At the r2SCAN+rVV10 level, Sc5GeTe4 (C2/m, No. 12) shows a width of the photon-energy range with indefinite permittivity of 0.00 eV, a metric chroma (C*) of 2, a L* of 64.5, a CIELAB a* of -1, a CIE b* of 1 and a lowest plasma energy Ep over electric-field directions of 2.52 eV.
At the HSE06 hybrid DFT level, Al2AsP (P-4m2, No. 115) shows a calculated smallest direct band-gap energy Eg,dir of 2.12 eV.
At the r2SCAN+U level, a (01-12) slab of Mn2FeCr3O8 (R-3m, No. 166) shows a surface energy of 1.5 J/m^2.
At the r2SCAN meta-GGA level, Pr12Ni6Sb (Im-3, No. 204) shows a width of the photon-energy range with indefinite permittivity of 0.00 eV, a metric chroma (C*) of 1, a L* of 77.2, a CIELAB a* of 0.00, a CIE b* of -1 and a lowest plasma energy Ep over electric-field directions of 1.93 eV.
According to DD-r2SCANH with spin-orbit coupling, Ga2GeSe (I-42d, No. 122) has an offset of the lowest direct gap above the band gap computed with DD-r²SCANH of 0.00 eV.
According to Boltzmann equation in r2SCAN, with Au's mass set to 50, Na2AuSb (Cmcm, No. 63) (temperature: 300, mass of: Au, mass: 50.0) has a wave-like tunneling fraction of the lattice thermal conductivity at 300 K from the Boltzmann transport equation in r2SCAN with the mass of one element altered of 14.72 %, a four-phonon scattering fraction for heat-carrying modes at 300 K from the Boltzmann transport equation with r2SCAN and an altered atomic mass for one element of 18.9 %, a phonon mean free path at 50% cumulative lattice thermal conductivity at 300 K (BTE, r2SCAN, one element's mass changed) of 11.0 nm, a r2SCAN phonon thermal conductivity in the a direction at 300 K from Boltzmann transport theory with one element's mass artificially altered of 0.92 W/(m·K), a κL along b at 300 K (r2SCAN, phonon BTE, modified mass for one element) of 0.80 W/(m·K) and a c-axis lattice thermal conductivity at 300 K from the Boltzmann transport equation in r2SCAN with the atomic mass of one element altered of 1.15 W/(m·K).
According to r2SCAN meta-GGA, Ra4ZrO6 (R-3c, No. 167) has a mass density of 8.27 g/cc, a signed distance to the hull of all other phases (positive above) of 58 meV atom⁻¹ and an E_coh of 5.54 eV per atom.
At the r2SCAN meta-GGA level, Sr10MnRu4O20 (I4/m, No. 87) shows a mass density of 5.72 g/cc, a signed distance to the hull of all other phases (positive above) of 4 meV atom⁻¹ and an E_coh of 5.38 eV per atom.
At the strained cells' levels (r2SCAN, without spin-orbit coupling) level, RhTe6Br3 (R-3c, No. 167) shows a DP constant for holes of 2.6 eV.
According to OFR2, CoAl6Ge2 (P-62m) has an atomic volume of 16 Å3/atom.
According to r2SCAN+U, NiAs2O4 (P42/mbc, No. 135) (remark: without LO-TO splitting) has a highest Γ-point phonon frequency of 826 cm^-1.
According to Boltzmann equation in the hybrid HSE06, Ac2O3 (P-3m1) has a κC/(κP + κC) at 300 K (phonon BTE, HSE06) of 6.90 %, a max-to-min anisotropy ratio of the phonon thermal conductivity at 300 K from HSE06 BTE calculations of 1.17, a smallest eigenvalue of the HSE06 κl tensor at 300 K of 2.75 W/(m·K), an average phonon linewidth-to-frequency ratio at 300 K from the Boltzmann transport equation with HSE06 of 4.13 % and an average lattice thermal conductivity at 300 K from the Boltzmann transport equation (HSE06) of 3.06 W/(m·K).
At the r2SCAN+rVV10 level, M'-type thulium orthotantalate shows a mass density of 9.79 g/cc and a signed distance to the hull of all other phases (positive above) of -75 meV atom⁻¹.
At the r2SCAN meta-GGA level, Ta2Ni9Cu (C2/m, No. 12) shows a plasma frequency anisotropy ωp,mid/ωp,max along the principal axes of 0.85, a planar-surface αs of 38 %, a light transmittance τv of a layer of thickness 10 nm under daylight illumination of 21 %, a localized surface plasmon resonance quality factor −ε1/ε2 at 633 nm of 0.12, a R at 633 nm of 59 % and a variation of reflectance R with polarisation at 633 nm of 6 points.
At the r2SCAN meta-GGA level, a (01-15) slab of Fe3Co2 (R-3m, No. 166) shows an E_vac − EF of 4.9 eV.
At the r2SCAN meta-GGA level, MgGa2GeN4 (I-4, No. 82) shows a bulk modulus K of 182 GPa.